1. overall reaction Mo(C6H6)(CO)3(g) + 6 O2(g) → Mo(s) + 6 CO2(g) + 3 CO(g) + 3 H2(g): RPBE//rev-vdW-DF2 (remark: this method missed its lab check, putting depositions too far uphill) electronic reaction energy -21.33 eV, reaction free energy with each gas at 1 bar (200 °C) -24.89 eV, reaction free energy with each gas at 1 bar (300 °C) -25.52 eV, reaction free energy with each gas at 1 bar (400 °C) -26.16 eV
2. the reaction TaCp(CO)4(g) + 2/3 Si3H8(g) → TaSi2(s) + 5/2 C2H4(g) + 4 CO(g) + 1/6 H2(g): rev-vdW-DF2 (remark: this method missed its lab check, putting depositions too far uphill) electronic reaction energy 2.02 eV, reaction free energy with each gas at 1 bar (200 °C) -1.31 eV, reaction free energy with each gas at 1 bar (300 °C) -2.00 eV, reaction free energy with each gas at 1 bar (400 °C) -2.68 eV